Computed values

Crystal & Symmetry & System & Functional & Volume [Å³ per atom] \\
\hline
ordered In$_{0.75}$Ga$_{0.25}$As & P$\bar{4}$m2, No. 115 & biaxial ε$_∥$ = -0.75%, (110) plane & LC-ωPBE & 25 \\
HfTe$_2$ & P6$_3$mc, No. 186 & at p = 6 GPa & HSE06+D3(BJ) & 25 \\